DFT results

1. LiPrSb [P4/nmm]: DFT (r2SCAN) theoretical density 5.87 g/cc, energy relative to competing phases -35 meV atom⁻¹, DOS at the Fermi level 0.48 per eV per atom